First-principles data

compound & symmetry & system & functional & mean nearest-neighbour (NN) spacing [Å] & distance between the top and bottom atomic planes of the slab [Å] & shortest nearest-neighbor distance [Å] \\
\hline
Heusler Rh2CuSn & Fm-3m & (110) surface, 6.5 Å film & r2SCAN & 2.619 & 4.556 & 2.575 \\